First-principles data

At the r2SCAN level, Mo4Ir5Ge (Pmc21) shows a volume per atom of 15 A^3/atom.

According to r2SCAN+U, BaNiTiO$_4$ (P1, No. 1) has a theoretical density of 6.05 g/cm^3 and a decomposition energy ΔE$_d$ (compound minus competing phases) of 33 meV per atom.

According to r2SCAN+rVV10, ScMg$_3$TiSb$_4$ (C2, No. 5) has a volume per atom of 26 A^3/atom.

According to r2SCAN+U, Sr2CrOsO6 (P4/nnc) has a volume per atom of 12 A^3/atom.

At the r2SCAN level, RhNb$_3$O$_{10}$ (Pm, No. 6) shows a volume per atom of 12 A^3/atom.

According to r2SCAN+U, iron sesquioxide (Fe$_2$O$_3$) (C2/m, No. 12) has a theoretical density of 4.85 g/cm^3 and a decomposition energy ΔE$_d$ (compound minus competing phases) of 46 meV per atom. When Fe2O3 (haematite (α), R-3c) is measured, the density is 5.3 g/cm³.

At the r2SCAN+rVV10 level, Sc$_2$SbTe$_5$ (C2/m, No. 12) shows a volume per atom of 31 A^3/atom.

According to r2SCAN, ZrMn2Fe6 (I41/amd) has a modulus of rigidity (G) of 56 GPa and a Young's modulus of 137 GPa.

At the the RPA on the bulk modulus (on r2SCAN's orbitals) level, Ti4VMoC3N3 (P63mc) shows a B$_0$ (RPA) of 304 GPa.

According to r2SCAN+rVV10, ZnSn2Sb2 (Cmc21) has a volume per atom of 32 A^3/atom.

At the r2SCAN+rVV10 level, Cu(OH)Br (Pbca, No. 61) shows a computed smallest direct band-gap energy E$_g$,dir of 1.09 eV.

According to r2SCAN, WRu$_3$ (P$\bar{6}$m2, No. 187) has a ΔE$_f$ of 0.1 eV atom⁻¹.

According to r2SCAN, Pd$_2$MnGa (I4/mmm, No. 139) has a highest magnetic moment on any atom of 4.05 μB, a magnetisation μ$_{0M}$ of 0.88 T, a magnitude of the spin polarisation of the Fermi-level density of states of 20 % and an energy change from FM to the most stable non-FM ordering of 25 meV per magnetic atom.

According to r2SCAN, La$_2$Fe$_3$RhGe$_4$ (P$\bar{4}$m2, No. 115) has a ΔE$_f$ of -0.6 eV atom⁻¹.

At the r2SCAN+rVV10 level, NbNi$_2$As$_3$ (P$\bar{6}$m2, No. 187) shows a ΔE$_f$ of -0.5 eV atom⁻¹.

At the r2SCAN level, RbN (C2/m, No. 12) shows a volume per atom of 26 A^3/atom.